First-principles data

Formula & Space group & Functional & Bulk modulus [GPa] \\
\hline
Li$_{2}$BiNbO$_{6}$ & P4/m & DFT-PBEsol & 133 \\
AuAgAl$_{4}$ & Cccm & PET-OMat-S (machine-learned potential) & 87 \\
Ca$_{3}$PF$_{3}$ & Pm$\bar{3}$m & SevenNet-0 (machine-learned potential) & 57 \\
L21 Rh$_{2}$CuSn & - & DFT-PBE & 179 \\